Calculated properties

crystal & space group & theory & remark & result \\
\hline
Co(0001) on NaTaO3(120) (orthorhombic perovskite structure) & - & r²SCAN+rVV10 & this method failed a lab check: a work of adhesion's change between two substrates & work of separation 1.03 J/m²; work of adhesion (at most twice the metal's surface energy) 1.03 J/m²; contact angle 127 degrees \\
CuAlS₂ (110) [I4̄2d]/HfO₂ (110) [Pca2₁] junction, fit 2 & - & r²SCAN+rVV10 & - & work of separation 1.88 J/m²; shortest distance across 1.76 Å; interface dipole 2.10 eV \\
Si (100) [Fd3̄m] with an Ac₂O₃ (011̄1) [P3̄m1] overlayer & - & r²SCAN+rVV10 with HSE06 band edges & - & valence offset (film less substrate) -2.55 eV; conduction offset (film less substrate) 1.21 eV \\
LaCuOS (102) [P4/nmm]/GaAs (110) [F4̄3m] junction & - & r²SCAN+rVV10 & - & work of separation 0.916 J/m²; shortest distance across 1.93 Å; interface dipole -0.993 eV \\
CuGaS₂ (103) [I4̄2d] with a SrCaSn (100) [Pnma] overlayer & - & r²SCAN+rVV10 with HSE06 band edges & - & valence offset (film less substrate) 0.463 eV; conduction offset (film less substrate) -1.10 eV \\
RbHoO₂ (0001) [R3̄m]/MoTe₂ (0001) [P6₃/mmc] junction & - & r²SCAN+rVV10 & - & work of separation 0.295 J/m²; shortest distance across 3.97 Å; interface dipole -2.58 eV \\
PbF₂ (110) [Fm3̄m] with a CuInSe₂ (110) [I4̄2d] overlayer & - & r²SCAN+rVV10 with HSE06 band edges & - & valence offset (film less substrate) 2.71 eV; conduction offset (film less substrate) -1.98 eV \\
TiN (100) [Fm3̄m]/ZnIn₂Se₄ (100) [I4̄] junction & - & r²SCAN+rVV10 & - & shortest distance across 2.50 Å; interface dipole -2.78 eV \\
Ba3GaO5 & I4/mcm & r2SCAN meta-GGA & - & energy of formation -2.52 eV/atom \\
film of Cu (001) on Nb₂C (011̄2) & - & r²SCAN+rVV10 & - & work of separation 3.29 J/m²; work of adhesion (at most twice the metal's surface energy) 3.29 J/m²; contact angle 51.0 degrees; spacing 1.74 Å \\
K on InGaP2(110) & - & r²SCAN with HSE06 band edges & this method failed a lab check: a barrier's change between two contacts on one III–V crystal; this method failed a lab check: a barrier's change between two nitrides or other such compounds on Si or Ge & electron barrier 0.889 eV; hole barrier 0.844 eV \\
Ba₂MgWO₆ (100) [Fm3̄m] with a CaS (100) [Fm3̄m] overlayer & - & r²SCAN+rVV10 with HSE06 band edges & - & valence offset (film less substrate) 2.02 eV; conduction offset (film less substrate) 1.13 eV \\
Cu (111) [Fm3̄m]/BaMg₂Bi₂ (0001) [P3̄m1] junction & - & r²SCAN+rVV10 & this method failed a lab check: work of separation & work of separation 1.49 J/m² \\
LaPb₃ (100) [Pm3̄m]/BaWO₄ (001) [I4₁/a] & - & r²SCAN+rVV10 with HSE06 band edges & this method failed a lab check: a barrier's change between two metals on one substrate & electron barrier 0.723 eV; hole barrier 5.49 eV \\
NbGe₂ (0001) [P6₂22]/ZnTe (110) [F4̄3m] junction & - & r²SCAN+rVV10 & - & shortest distance across 2.47 Å; interface dipole -0.0796 eV \\
Ba₂ZnO₃ (001) [C2/c]/CuScO₂ (112̄0) [P6₃/mmc] junction & - & r²SCAN+rVV10 & - & work of separation 1.37 J/m²; shortest distance across 1.99 Å; interface dipole -0.898 eV \\
Cu (111) [Fm3̄m]/SiTe₂ (101̄0) [P3̄m1] junction, fit 4 & - & r²SCAN+rVV10 & - & work of separation 1.29 J/m²; shortest distance across 2.37 Å \\
Ta (111) [Im3̄m]/TiS₂ (0001) [P3̄m1] junction & - & r²SCAN+rVV10 & this method failed a lab check: work of separation & work of separation 2.73 J/m² \\
AcH₂ (110) [Fm3̄m]/GaAs (110) [F4̄3m] junction & - & r²SCAN+rVV10 & - & shortest distance across 2.93 Å; interface dipole -2.65 eV \\
MgO (100) [Fm3̄m]/CdZnTe₂ (100) [P4̄m2] [zincblende (110)] junction, fit 2 & - & r²SCAN+rVV10 & - & work of separation 0.252 J/m²; shortest distance across 3.34 Å; interface dipole -0.141 eV \\
MgCu₂ (110) [Fd3̄m]/MgB₇ (010) [Imma] junction & - & r²SCAN+rVV10 & - & shortest distance across 2.04 Å; interface dipole 0.578 eV \\
Ni-Pd compound Ni₂Pd₁₃ & P1̄ & r2SCAN meta-GGA & - & density 11.43 g/cm³; energy above competing phases 12 meV/atom; cohesive energy 4.17 eV/atom; states at Fermi level 1.05 per eV per atom \\
Li on ZnSe (110) & - & r2SCAN meta-GGA & - & interface energy -4.62 J/m² \\
MoTe₂ (001) [P2₁/m]/Ge₂As₂Te₅ (0001) [P3̄m1] & - & r²SCAN+rVV10 with HSE06 band edges & this method failed a lab check: a barrier's change between two metals on one substrate & electron barrier 0.374 eV; hole barrier 0.0777 eV \\